First-principles data

GaCdZr4 in I422, no. 97, -1% uniaxial strain parallel to [110] / MACE-MPA-0 (machine-learned potential) / strain energy 0.458 meV atom⁻¹ / tension-positive uniaxial stress -0.670 GPa
ZrSe5 in Cmcm, no. 63, -1.6% uniaxial strain parallel to [001] / r2SCAN+D3(BJ)-ATM / strain energy 1.558 meV atom⁻¹ / tension-positive uniaxial stress -1.200 GPa
Bi2O2Se in I4/mmm, +2.4% shear strain between [100] and [001] / r²SCAN / strain energy 0.332 meV atom⁻¹ / σ_shear 0.252 GPa
Sn4SSeTe2 in R3m, +3.6% biaxial strain in the (11-20) plane / r²SCAN (remark: doubtful: the cells may differ in a second way, such as a distortion that only some of them made, so their differences needn't come from the stated change) / strain energy 13.02 meV atom⁻¹
MgSn5 in P-62m, +2.25% uniaxial strain along [0001], other dimensions held / optB88-vdW (remark: doubtful) / strain energy 2.747 meV atom⁻¹
ZnBa2SeO6 in Fm-3m, no. 225, +2.4% (001) biaxial strain, out-of-plane dimension fixed / PET-MAD-S 1.6+D3(BJ) (machine-learned potential) / strain energy 11.86 meV atom⁻¹ / average of the two in-plane principal stresses (tension taken as positive) 5.685 GPa
CuPdPtHf in I-4m2, no. 119, +2.4% (001) biaxial strain / GGA-PBEsol (remark: doubtful) / strain energy 13.61 meV atom⁻¹
GeS2 in Fdd2, no. 43, +3% [001]/[010] shear strain / GGA-PBEsol / strain energy 0.434 meV atom⁻¹ / σ_shear 0.166 GPa
Zn3Cd4S5Te2 in R3m, no. 160, +1% (0001) biaxial strain / GGA-PBEsol / strain energy 1.415 meV atom⁻¹ / average of the two in-plane principal stresses (tension taken as positive) 0.907 GPa
BiMgBaF in P4/nmm, no. 129, +2% (001) biaxial strain / r²SCAN / strain energy 4.314 meV atom⁻¹ / average of the two in-plane principal stresses (tension taken as positive) 1.252 GPa
Li3PTeSe3 in Cm, no. 8, +1.5% (100) biaxial strain / GGA-PBEsol / strain energy 1.540 meV atom⁻¹ / average of the two in-plane principal stresses (tension taken as positive) 0.685 GPa
Sn6SiO8 in F-43m, no. 216, +3.38% [110]/[001] shear strain / GGA-PBEsol / strain energy 1.762 meV atom⁻¹ / σ_shear 0.939 GPa